{"compound": "Pb3Hf2SnO9", "space_group": "P3m1", "system": "Au incorporated on the Pb sublattice (site 3 of 3), substitution level 1/9", "method": "HSE06", "remark": "doubtful", "theoretical widest gap in the density of states around EF [eV]": 2.102}
{"compound": "MgCd3Zn2O6", "space_group": "R3", "system": "Ca incorporated on the Mg sublattice, substitution level 1/4", "method": "HSE06", "theoretical widest gap in the density of states around EF [eV]": 1.873, "theoretical E_LUMO − E_HOMO [eV]": 1.873}
{"compound": "inverse Heusler Mn2CoGe", "space_group": "F-43m", "system": "Ni substituting for Ge, 1 in 8", "method": "PBEsol", "remark": "doubtful", "total spin magnetic moment of the cell [μB]": 20.17, "largest local magnetic moment (spin contribution) [μB]": 2.860}
{"compound": "Ca2NiTe4O10Cl2", "space_group": "P-1", "system": "Bi incorporated on the Te sublattice (4-fold site), substitution level 1/8", "method": "PBEsol", "substitution energy E_sub [eV]": -0.1}